Simulation summary

Compound  Space group  Case  Method  Remark  Result
orthorhombic CoCuMo2  Pmm2  -  TM  doubtful: it includes the strain energy of another functional's geometry  E_f 0.16 eV per atom
monoclinic AlCu2GaO4  P2/m  1/1 superlattice  TPSS  doubtful  hole effective mass mh* harmonically averaged over directions 1.153 m0
monoclinic Al2PtRh2Ti2  P2_1/m  2/2 superlattice  DFT (r2SCAN)  -  density ρ 8.391 g cm⁻³; average nearest-neighbour interatomic distance 2.547 Å; unit-cell edge length a 7.276 Å; lattice parameter b 4.261 Å; unit-cell edge length c 7.464 Å; conventional unit cell angle β 109.7 degrees
tetragonal Au3Mo  I4/mmm  -  PBEsol+DMFT  -  maximum dynamically screened moment of a d shell in the paramagnetic state 1.175 Bohr magnetons; largest instantaneous d-shell magnetic moment 2.199 Bohr magnetons; quasiparticle mass enhancement 2.026
SrCaGe2N2  P4mm  1 + 1 superlattice  DFT (LDA)  -  E_f -0.82 eV per atom
tetragonal AsLaRu2Si  I4mm  -  hybrid DFT (HSE06)  -  density of states N(E) averaged over approximately EF ± 0.4 eV 0.325 states/eV per atom
InGaSe2  -  sheet, two layers, parallel, Se over Se  SCAN  doubtful  VBM depth below vacuum 5.66 eV
A15 IrMo3  -  -  DFT (LDA)  -  density of states N(E) averaged over approximately EF ± 0.4 eV 1.115 states/eV per atom
orthorhombic NbPt2Si2Ti  Pmc2_1  1/1 superlattice  DFT (PBEsol)  -  E_f -0.98 eV per atom
orthorhombic AgBaCa  Cmcm  -  DFT (r2SCAN)  -  average volume per atom 37.1 Å3/atom
Hf3SnN  Cmcm  -  DFT (r2SCAN)  -  average volume per atom 17.5 Å3/atom
WPtPd  Imm2  -  DFT (PBEsol)  -  average volume per atom 14.8 Å3/atom